Simulation summary

formula  system  functional  remark  result
Al(CH3)3* to Al(CH3)2* + CH3* conversion on an acac-precovered Ru(10-15) surface (1.8 acac per nm²)  1.69 nm² cell, acac: acetylacetonate  harmonic transition-state theory on RPBE//rev-vdW-DF2  may be too fast, as any rise to the separated fragments isn't counted  log10 of the rate constant of the forward reaction in s⁻¹ at 200 °C 12.8; log10 of the rate constant of the forward reaction in s⁻¹ at 300 °C 12.8; log10 of the rate constant of the forward reaction in s⁻¹ at 400 °C 12.8; log10(reaction probability per collision from the gas) at 300 °C, site blocking by the layer ignored 0.0
Rh(acac)3* ⟶ Rh(CH3C(O)CHC(CH2)O)(acac)2* + H* over Rh(211) at a precoverage of 11.2 B nm⁻²  1.78 nm² cell, acac: acetylacetonate  harmonic transition-state theory on rev-vdW-DF2  this method missed its lab check on clean surfaces' barriers; the surface itself rearranges; may be too fast, as any rise to the separated fragments isn't counted  log10 of the rate constant of the forward reaction in s⁻¹ at 200 °C 5.5; log10 of the rate constant of the forward reaction in s⁻¹ at 300 °C 6.7; log10 of the rate constant of the forward reaction in s⁻¹ at 400 °C 7.6
dissociation of adsorbed HCOOH to adsorbed HCOO and H on Mo(321) with 1.8 preadsorbed acetylacetonate ligands per nm²  1.67 nm² cell, acac: acetylacetonate  harmonic transition-state theory on optB88-vdW//rev-vdW-DF2  the same calculation in rev-vdW-DF2 missed its lab check on clean surfaces' barriers; the layer has a lower arrangement that the search missed  log10 of the rate constant of the forward reaction in s⁻¹ at 200 °C 8.7; log10 of the rate constant of the forward reaction in s⁻¹ at 300 °C 9.4; log10 of the rate constant of the forward reaction in s⁻¹ at 400 °C 9.9; base-10 logarithm of the per-site reverse rate constant in s⁻¹ at 300 °C and unit coverages -3.8
cyclo[CCH2CH2CCHCH2CHCH]* → cyclo[CCCH2CH2CCHCH2CH]* + H* on Ir(100)  -  harmonic transition-state theory on r2SCAN+rVV10//rev-vdW-DF2  the same calculation in rev-vdW-DF2 missed its lab check on barriers  log10 of the rate constant of the forward reaction in s⁻¹ at 200 °C 11.1; log10 of the rate constant of the forward reaction in s⁻¹ at 300 °C 11.4; log10 of the rate constant of the forward reaction in s⁻¹ at 400 °C 11.7; base-10 logarithm of the per-site reverse rate constant in s⁻¹ at 300 °C and unit coverages 6.7